Computed values

LDA run on cubic Ca3MgC (Pm-3m) finished: average DOS within approximately ±0.4 eV of the Fermi level = 0.933 states/eV per atom
rVV10 run on trigonal PdTeSe (P3m1), superlattice with 1/1 periodicity finished: average DOS within approximately ±0.4 eV of the Fermi level = 0.475 states/eV per atom, GH = 19.96 GPa, E_Hill = 54.03 GPa, Hill-averaged Poisson ratio = 0.354, longitudinal sound velocity vl (polycrystalline) = 3.452 km s⁻¹, aggregate shear-wave velocity VS = 1.643 km s⁻¹